First-principles data

formula  symmetry  system  functional  result
monoclinic Ga2In2NAs3  #8  -  HSE06  mean atomic volume 22 Å³ per atom
monoclinic V3Zn6Al2Ga intermetallic  #12  at 8 gigapascals  PBEsol  lowest zone-centre optic mode frequency (negative when imaginary) 130.8 cm-1
HfNbSi2C4  P3m1  -  HSE06  ΔEf 0.0 eV atom⁻¹
tetragonal CsCaP (cesium calcium phosphide)  #129  at 4 gigapascals  r²SCAN  a 4.882 Å; length of lattice vector c 7.745 Å; D_calc 3.670 g/cm^3; mean distance to the closest neighbouring atom 3.018 Å; shortest bond length from P to its first coordination sphere 2.822 Å; largest P–ligand distance in the first coordination shell 2.822 Å